First-principles data

| formula | space group | method | result |
|---|---|---|---|
| C<sub>19</sub>H<sub>15</sub>NOS<sub>2</sub> | P2<sub>1</sub>, no. 4 | r2SCAN+rVV10 | oxygen electric field gradient (V<sub>zz</sub>) -13.5 ×10²¹ V/m²; η of the EFG at O 0.40; abs(C<sub>Q</sub>) for O 8.38 MHz; highest NQR transition frequency for O 2.44 MHz; nitrogen electric field gradient (V<sub>zz</sub>) -6.21 ×10²¹ V/m²; η of the EFG at N 0.26 |
| copper gold silicide CuAu<sub>14</sub>Si | Amm2, no. 38 | r2SCAN | copper electric field gradient (V<sub>zz</sub>) -0.45 ×10²¹ V/m²; η of the EFG at Cu 0.92; abs(C<sub>Q</sub>) for Cu 2.37 MHz; highest NQR transition frequency for Cu 1.34 MHz; silicon electric field gradient (V<sub>zz</sub>) 1.81 ×10²¹ V/m²; η of the EFG at Si 0.36 |